First-principles data

| compound | symmetry | functional | result |
|---|---|---|---|
| chalcopyrite BeGeP2 | - | r2SCAN | BTE-calculated LTC along the a axis at 300 K using r2SCAN 66.55 W m-1 K-1; phonon thermal conductivity along b at 300 K from r²SCAN Boltzmann transport calculations 66.55 W m-1 K-1; c-axis lattice thermal conductivity at 300 K from the Boltzmann transport equation with r2SCAN 70.09 W m-1 K-1; Λ50 at 300 K (phonon BTE, r2SCAN) 521.5 nm; Tr(κL)/3 of the isotopically pure material at 300 K (BTE, r2SCAN functional) 80.90 W m-1 K-1; τ_4ph⁻¹/τ_tot⁻¹ for heat-carrying modes (r2SCAN-BTE, T = 300 K) 5.2 % |
| Th2CN | R-3m | LDA | mean atomic volume 17.6 Å^3/atom |
| Sc6Fe2In | Immm | r2SCAN | theoretical density 4.36 g cm⁻³; energy above the lowest-energy combination of other phases 56 meV per atom; cohesive energy (E_coh) 4.16 eV/atom; total density of states (TDOS) at EF 0.82 per eV per atom |
| Sr4CdTl3(101) | I4/mmm | r2SCAN+rVV10 | workfunction 2.76 eV |
| LuMoO4 | C2/c | r2SCAN0 | mean atomic volume 11.6 Å^3/atom |
| Bi2Te3 | R-3m | AMSET without the carriers' screening of phonons (r2SCAN's bands fitted to HSE06's, with spin-orbit coupling) | p-type Seebeck coefficient S (10¹⁹ cm⁻³, 600 K, AMSET) 182 μV/K; inverse hole lifetime due to polar phonons in the impurity-free crystal at 600 K 84.5 per ps; relative contribution of polar optical phonons to hole scattering in the pure crystal at 600 K 68 %; p-type conductivity at p = 10¹⁹ cm⁻³ and 600 K (AMSET) 239 S/cm |
| HgAl2S4 | I-4 | HSE06 | calculated direct gap Eg^dir 3.23 eV |
| Li2CdSnS4 | Pmn21 | r2SCAN+rVV10 | phonon thermal conductivity κph in the direction where it is highest, from the Boltzmann equation with r2SCAN at 300 K 7.47 W m-1 K-1 |